tetragonal Cs$_{3}$Ta(O$_{2}$)$_{4}$ (I$\bar{4}$2m, No. 121)
functional: r²SCAN
lattice contribution to the thermal conductivity at room temperature, maximized over direction (Boltzmann equation, r2SCAN functional): 0.73 W/m·K

hexagonal K$_{3}$Ta$_{3}$O$_{6}$(BO$_{3}$)$_{2}$ (P$\bar{6}$2m, No. 189)
functional: r²SCAN
lattice contribution to the thermal conductivity at room temperature, maximized over direction (Boltzmann equation, r2SCAN functional): 4.20 W/m·K

tetragonal BaGe$_{2}$P$_{2}$ (P4$_{2}$mc, No. 105)
functional: r²SCAN
lattice contribution to the thermal conductivity at room temperature, maximized over direction (Boltzmann equation, r2SCAN functional): 2.28 W/m·K

orthorhombic Ag$_{2}$PdO$_{2}$ (Immm, No. 71)
functional: r²SCAN
lattice contribution to the thermal conductivity at room temperature, maximized over direction (Boltzmann equation, r2SCAN functional): 9.39 W/m·K